Crystal; Space group; Functional; Remark; Result
CuO; P42/mmc; r2SCAN+rVV10; -; "density of states within about 0.2 eV of the Fermi level 0.552 states/eV per atom; mean Fermi velocity 2.975 10⁵ m/s"
cubic Sr₂LaFeO₆; #225; BLYP; not the ground state; lowest optical phonon at the zone centre (negative if imaginary) -163.2 cm⁻¹
Mg3BeAs2O; P4/mmm; WC; -; density of states within about 0.2 eV of the Fermi level 0.095 states/eV per atom
orthorhombic Al₄HfTiO₁₀; #38; PBEsol; doubtful: two programs disagree under PBEsol; static dielectric constant 15.8